Relaxed structures from a DFT study of SiHMe3 adsorbed on Si(111), with one Cl on each top Si atom

They can include metastable forms and reference structures, such as a clean host or a free molecule. Learned potentials proposed many of the starting structures, and made any amorphous part.

A slab (C3Cl9H19Si55), relaxed in r2SCAN+rVV10 with the first 27 atoms held:
86
Lattice="11.531 0 0 -5.7655 9.9862 0 0 0 32" pbc="T T F"
H 1.921 1.11 5
H 5.765 1.11 5
H 9.609 1.11 5
H 0 4.439 5
H 3.843 4.439 5
H 7.687 4.439 5
H -1.922 7.767 5
H 1.921 7.767 5
H 5.765 7.767 5
Si 1.922 1.11 6.495
Si 5.766 1.11 6.495
Si 9.609 1.11 6.495
Si 0 4.438 6.495
Si 3.844 4.438 6.495
Si 7.687 4.438 6.495
Si -1.922 7.767 6.495
Si 1.922 7.767 6.495
Si 5.766 7.767 6.495
Si 0 0 7.28
Si 3.844 0 7.28
Si 7.687 0 7.28
Si -1.922 3.329 7.28
Si 1.922 3.329 7.28
Si 5.766 3.329 7.28
Si -3.844 6.657 7.28
Si 0 6.657 7.28
Si 3.844 6.657 7.28
Si 0 -0.001 9.629
Si 3.845 -0.001 9.629
Si 7.688 0 9.629
Si -1.922 3.328 9.629
Si 1.923 3.329 9.628
Si 5.767 3.328 9.629
Si -3.843 6.657 9.627
Si 0 6.658 9.629
Si 3.845 6.658 9.629
Si 0.001 2.218 10.414
Si 3.846 2.219 10.414
Si 7.689 2.218 10.418
Si -1.921 5.548 10.414
Si 1.923 5.548 10.413
Si 5.768 5.548 10.414
Si -3.842 8.875 10.414
Si 0.002 8.876 10.418
Si 3.845 8.876 10.418
Si 0.001 2.218 12.768
Si 3.847 2.218 12.768
Si 7.69 2.218 12.775
Si -1.922 5.548 12.769
Si 1.923 5.549 12.768
Si 5.769 5.548 12.768
Si -3.842 8.874 12.768
Si 0.002 8.876 12.774
Si 3.845 8.876 12.775
Si 1.925 1.107 13.533
Si 5.767 1.109 13.546
Si 9.613 1.109 13.546
Si 0.001 4.438 13.534
Si 3.847 4.439 13.532
Si 7.69 4.437 13.543
Si -1.919 7.766 13.543
Si 1.924 7.765 13.546
Si 5.768 7.766 13.542
Cl 1.927 1.098 15.596
Cl 5.758 1.115 15.608
Cl 9.624 1.114 15.608
Cl -0.006 4.44 15.596
Cl 3.854 4.446 15.595
Cl 7.689 4.438 15.604
Cl -1.919 7.766 15.604
Cl 1.924 7.754 15.608
Cl 5.769 7.765 15.604
H 0.376 2.405 17.707
H 3.548 2.418 17.693
H 1.927 5.147 17.709
C 0.437 2.405 18.797
C 3.513 2.453 18.784
C 1.93 5.093 18.801
H 0.442 1.364 19.13
H 3.56 1.425 19.15
H 4.412 2.969 19.128
H -0.474 2.872 19.179
H 1.038 5.611 19.16
H 2.802 5.645 19.157
Si 1.963 3.315 19.386
H 1.972 3.308 20.878

A slab (C3Cl9H19Si55), relaxed in r2SCAN+rVV10 with the first 27 atoms held:
86
Lattice="11.531 0 0 -5.7655 9.9862 0 0 0 32" pbc="T T F"
H 1.921 1.11 5
H 5.765 1.11 5
H 9.609 1.11 5
H 0 4.439 5
H 3.843 4.439 5
H 7.687 4.439 5
H -1.922 7.767 5
H 1.921 7.767 5
H 5.765 7.767 5
Si 1.922 1.11 6.495
Si 5.766 1.11 6.495
Si 9.609 1.11 6.495
Si 0 4.438 6.495
Si 3.844 4.438 6.495
Si 7.687 4.438 6.495
Si -1.922 7.767 6.495
Si 1.922 7.767 6.495
Si 5.766 7.767 6.495
Si 0 0 7.28
Si 3.844 0 7.28
Si 7.687 0 7.28
Si -1.922 3.329 7.28
Si 1.922 3.329 7.28
Si 5.766 3.329 7.28
Si -3.844 6.657 7.28
Si 0 6.657 7.28
Si 3.844 6.657 7.28
Si -0.001 0 9.629
Si 3.844 0 9.629
Si 7.687 0 9.629
Si -1.923 3.33 9.629
Si 1.921 3.329 9.629
Si 5.766 3.329 9.629
Si -3.843 6.657 9.628
Si -0.001 6.657 9.629
Si 3.843 6.658 9.629
Si -0.001 2.219 10.414
Si 3.844 2.219 10.415
Si 7.688 2.219 10.415
Si -1.922 5.548 10.421
Si 1.921 5.548 10.415
Si 5.767 5.548 10.414
Si -3.843 8.875 10.414
Si 0 8.876 10.415
Si 3.844 8.876 10.417
Si -0.002 2.22 12.769
Si 3.843 2.219 12.77
Si 7.688 2.22 12.771
Si -1.923 5.548 12.779
Si 1.92 5.549 12.77
Si 5.767 5.548 12.769
Si -3.844 8.874 12.768
Si -0.001 8.875 12.771
Si 3.843 8.876 12.773
Si 1.919 1.107 13.532
Si 5.767 1.109 13.537
Si 9.609 1.109 13.543
Si 0.001 4.437 13.546
Si 3.844 4.44 13.534
Si 7.686 4.437 13.547
Si -1.922 7.768 13.547
Si 1.922 7.767 13.543
Si 5.766 7.766 13.543
Cl 1.912 1.099 15.594
Cl 5.771 1.107 15.601
Cl 9.608 1.112 15.605
Cl 0.01 4.432 15.608
Cl 3.848 4.448 15.597
Cl 7.675 4.43 15.609
Cl -1.922 7.781 15.609
Cl 1.92 7.766 15.605
Cl 5.77 7.764 15.604
H 2.175 3.161 17.64
H 3.799 0.408 17.722
H 5.345 3.129 17.758
C 2.171 3.126 18.732
C 3.725 0.468 18.81
C 5.245 3.138 18.846
H 1.255 2.619 19.043
H 2.121 4.154 19.096
H -2.945 9.92 19.111
H 5.24 4.181 19.171
H -1.185 9.921 19.231
H 6.137 2.664 19.264
Si 3.689 2.249 19.387
H 3.631 2.261 20.879

A slab (C3Cl9H19Si55), relaxed in r2SCAN+rVV10 with the first 27 atoms held:
86
Lattice="11.531 0 0 -5.7655 9.9862 0 0 0 32" pbc="T T F"
H 1.921 1.11 5
H 5.765 1.11 5
H 9.609 1.11 5
H 0 4.439 5
H 3.843 4.439 5
H 7.687 4.439 5
H -1.922 7.767 5
H 1.921 7.767 5
H 5.765 7.767 5
Si 1.922 1.11 6.495
Si 5.766 1.11 6.495
Si 9.609 1.11 6.495
Si 0 4.438 6.495
Si 3.844 4.438 6.495
Si 7.687 4.438 6.495
Si -1.922 7.767 6.495
Si 1.922 7.767 6.495
Si 5.766 7.767 6.495
Si 0 0 7.28
Si 3.844 0 7.28
Si 7.687 0 7.28
Si -1.922 3.329 7.28
Si 1.922 3.329 7.28
Si 5.766 3.329 7.28
Si -3.844 6.657 7.28
Si 0 6.657 7.28
Si 3.844 6.657 7.28
Si 3.844 -0.001 9.629
Si -1.922 3.328 9.628
Si 1.922 3.328 9.628
Si 5.765 3.328 9.629
Si -3.844 6.657 9.629
Si 0 6.657 9.628
Si 3.843 6.657 9.627
Si -5.765 9.984 9.628
Si 1.921 9.985 9.628
Si 0.001 2.217 10.413
Si 3.844 2.218 10.417
Si 7.687 2.217 10.414
Si -1.921 5.547 10.414
Si 1.923 5.547 10.414
Si 5.765 5.548 10.412
Si -3.843 8.875 10.417
Si 0 8.875 10.417
Si 3.844 8.875 10.414
Si 0 2.216 12.768
Si 3.842 2.217 12.773
Si 7.685 2.217 12.768
Si -1.922 5.547 12.769
Si 1.922 5.547 12.769
Si 5.762 5.549 12.766
Si -3.843 8.875 12.774
Si -0.001 8.875 12.774
Si 3.843 8.873 12.769
Si 1.921 1.107 13.544
Si 5.765 1.108 13.544
Si 9.608 1.107 13.533
Si 0.002 4.435 13.534
Si 3.844 4.437 13.541
Si 7.685 4.438 13.53
Si -1.922 7.763 13.546
Si 1.921 7.765 13.542
Si 5.766 7.766 13.541
Cl 1.913 1.109 15.607
Cl 5.772 1.113 15.605
Cl 9.609 1.098 15.597
Cl 0.014 4.428 15.598
Cl 3.845 4.438 15.602
Cl 7.673 4.446 15.592
Cl -1.92 7.746 15.607
Cl 1.923 7.765 15.604
Cl 5.767 7.766 15.603
H 7.877 2.366 17.641
H -1.911 5.105 17.67
H -0.547 2.317 17.939
C 7.777 2.525 18.717
C -2.07 5.111 18.751
H 6.873 3.118 18.882
C -0.704 2.373 19.02
H -2.964 5.706 18.952
H 7.623 1.548 19.183
H -1.219 5.625 19.206
H 10.748 1.352 19.399
Si 9.293 3.37 19.419
H 0.189 2.823 19.46
H 9.144 3.446 20.902

A slab (C3Cl9H19Si55), relaxed in r2SCAN+rVV10 with the first 27 atoms held:
86
Lattice="11.531 0 0 -5.7655 9.9862 0 0 0 32" pbc="T T F"
H 1.921 1.11 5
H 5.765 1.11 5
H 9.609 1.11 5
H 0 4.439 5
H 3.843 4.439 5
H 7.687 4.439 5
H -1.922 7.767 5
H 1.921 7.767 5
H 5.765 7.767 5
Si 1.922 1.11 6.495
Si 5.766 1.11 6.495
Si 9.609 1.11 6.495
Si 0 4.438 6.495
Si 3.844 4.438 6.495
Si 7.687 4.438 6.495
Si -1.922 7.767 6.495
Si 1.922 7.767 6.495
Si 5.766 7.767 6.495
Si 0 0 7.28
Si 3.844 0 7.28
Si 7.687 0 7.28
Si -1.922 3.329 7.28
Si 1.922 3.329 7.28
Si 5.766 3.329 7.28
Si -3.844 6.657 7.28
Si 0 6.657 7.28
Si 3.844 6.657 7.28
Si 3.844 0 9.629
Si 7.689 -0.001 9.628
Si 11.53 -0.001 9.628
Si -1.921 3.329 9.628
Si 1.922 3.329 9.629
Si 5.766 3.329 9.629
Si -3.844 6.657 9.628
Si 0.001 6.657 9.628
Si 3.844 6.659 9.628
Si 0.001 2.218 10.414
Si 3.845 2.219 10.416
Si 7.688 2.218 10.414
Si -1.921 5.548 10.414
Si 1.923 5.548 10.414
Si 5.766 5.548 10.414
Si -3.844 8.877 10.414
Si 0.001 8.877 10.414
Si 3.844 8.876 10.42
Si 0.001 2.217 12.769
Si 3.844 2.219 12.772
Si 7.688 2.217 12.769
Si -1.921 5.548 12.77
Si 1.924 5.549 12.769
Si 5.764 5.549 12.769
Si -3.845 8.877 12.768
Si 0.002 8.877 12.769
Si 3.844 8.876 12.778
Si 1.923 1.109 13.542
Si 5.767 1.109 13.542
Si 9.61 1.111 13.546
Si 0.003 4.437 13.533
Si 3.845 4.438 13.542
Si 7.686 4.437 13.533
Si -1.921 7.769 13.533
Si 1.922 7.766 13.546
Si 5.768 7.766 13.546
Cl 1.921 1.107 15.603
Cl 5.77 1.107 15.604
Cl 9.611 1.123 15.607
Cl 0.012 4.433 15.596
Cl 3.846 4.44 15.604
Cl 7.679 4.433 15.596
Cl -1.921 7.777 15.596
Cl 1.912 7.759 15.608
Cl 5.779 7.759 15.607
H -1.922 3.723 17.694
H -3.505 6.467 17.71
H -0.341 6.469 17.71
C -1.922 3.769 18.785
C -3.461 6.434 18.801
C -0.386 6.435 18.8
H -1.04 3.231 19.14
H 8.727 3.231 19.139
H 0.521 5.938 19.154
H 7.164 5.937 19.155
H -3.484 7.464 19.164
H -0.363 7.465 19.165
Si -1.923 5.542 19.387
H -1.922 5.53 20.879
